Calculated properties

SnSb2Te4 [Cmcm] | r2SCAN+rVV10 | mean Bader charge (Sn) 0.70 e | mean Bader charge (Sb) 0.63 e | mean Bader charge (Te) -0.49 e
Au₇Ag₄Pd [P1̄] | r²SCAN | mean Bader charge (Pd) 0.03 e | mean Bader charge (Ag) 0.24 e | mean Bader charge (Au) -0.14 e
VTa₂Sr₃O₉ [P3̄m1] | r2SCAN+U | mean Bader charge (Sr) 1.64 e | mean Bader charge (Ta) 2.92 e | mean Bader charge (V) 1.69 e | mean Bader charge (O) -1.38 e
ordered SrIn₂.₅Al₁.₅ [P4̄m2] | r²SCAN | mean Bader charge (Sr) 1.40 e | mean Bader charge (In) -0.59 e | mean Bader charge (Al) 0.05 e